DFT results

NbPtS₂Te₂ in P1, triclinic was studied in r²SCAN+D3(BJ), where its volume per atom equals 22.8 Å³ per atom.
A neutral phosphorus vacancy defect (VP) in B₆N₅P in Pmm2, orthorhombic (48-atom cell, from the pure elements) was studied in r²SCAN+D3(BJ) (remark: doubtful: it includes the strain energy of another functional's geometry), where its formation enthalpy equals 1.02 eV.
ordered LiSn₀.₅Ge₀.₅S₂ in Cm, monoclinic was studied in HSE06, where its unit-cell edge length a equals 8.322 angstrom, its unit cell dimension b equals 9.169 angstrom and its unit cell dimension c equals 5.951 angstrom.
Within HSE06, substitutional silver on the gold site (AgAu) (site 2 of 3) in YPd₄Au₃ in Pmma, orthorhombic (1 in 12) (remark: doubtful: it includes the strain energy of another functional's geometry) is found to have a ΔE_sub of 0.33 eV.
Within HSE12s, Fe₁₀CoPd in C2/m, monoclinic is found to have a mean density of states in a window of roughly ±0.4 eV centred on EF of 0.284 states/eV per atom, a spin polarization near the Fermi level of -18.28 %, a maximum atom-resolved spin moment of 3.408 μ_B and an E_mix (ref. Fe₅Co and Fe₅Pd, both Cmmm) of -34.99 meV per atom.
Substitutional germanium on the gold site (GeAu) in Nb₃Au₂ in I4/mmm, tetragonal (1 in 10) was studied in r2SCAN, where its ΔE_sub equals 0.28 eV.
Ca2Au2AsSb in P3m1 was studied in PBEsol, where its unit-cell edge length a equals 4.519 angstrom and its unit cell dimension c equals 7.722 angstrom.
The (010) surface of Pb3Zn2S2Te3 in Cm (6.1 Å film) was studied in r²SCAN+rVV10, where its ionisation energy equals 5.16 eV.
Within vdW-DF, the (101̄1) surface of In₂Te₃ in R3̄c, rhombohedral (6.1 Å film) is found to have a calculated energy band gap of 0.64 eV. As measured, bulk In2Te3 (α, F-43m) has a band gap of 1.1 eV (298 K).
A neutral Ga vacancy (site 2 of 2) in In2Ga3P5 in I-4m2 (30-atom cell, from the pure elements) was studied in HSE06 (remark: doubtful: it includes the strain energy of another functional's geometry), where its formation enthalpy equals 5.16 eV.
Ag2SnSb in P21/m was studied in HSE06, where its mean density of states in a window of roughly ±0.4 eV centred on EF equals 0.314 states/eV per atom.
MnAl in Pm3̄m, cubic was studied in r2SCAN, where its mean density of states in a window of roughly ±0.4 eV centred on EF equals 0.599 states/eV per atom, its spin polarization near the Fermi level equals -15.58 % and its maximum atom-resolved spin moment equals 2.910 μ_B. Experiment gives MnAl (τ, P4/mmm) an ordered moment of 1.94 μB (for Mn).
Within r2SCAN, substitutional rubidium on the barium site (RbBa) in laurionite-type BaHOI (1 in 8) is found to have a ΔE_sub of 4.72 eV.
Within HSE06, the (100) surface of BaMgPt₂Al in I4̄m2, tetragonal (6.4 Å film) is found to have a workfunction of 3.46 eV.
The (112̄0) surface of ordered SrAuP₀.₅As₀.₅ in P6̄m2, hexagonal (11.0 Å film) was studied in HSE06, where its ionisation energy equals 3.92 eV.
Within LDA, a neutral hafnium antisite on the rhodium site (HfRh) in Hf₃Rh₂Al₃ in P6̄2m, hexagonal (24-atom cell) is found to have a mean density of states in a window of roughly ±0.4 eV centred on EF of 0.579 states/eV per atom.